First-principles data

Formula, Space group, Method, Bulk modulus K [GPa]
In4Pt3K, No. 123, DFT-r2SCAN, 87
cubic CsSrCl3, Pm-3m, DFT-r2SCAN, 23
GaTiMn2, No. 225, DFT-r2SCAN, 85
Y2LiC, No. 164, DFT-r2SCAN, 37
NbScBO, No. 59, DFT-PBE, 207
SnPbEu6O2, No. 225, DFT-r2SCAN, 55
Co2Ba3Si2F4, No. 139, DFT-r2SCAN, 65
Ta2LiNaS4, No. 164, DFT-r2SCAN, 90
VNi6Si, P4/mmm, DFT-r2SCAN, 238
HfMnSi, Pnma, DFT-r2SCAN, 138
ZnIr2Ru2, No. 164, DFT-r2SCAN, 294
rhombohedral silver bismuth selenide, No. 166, r²SCAN+rVV10, 66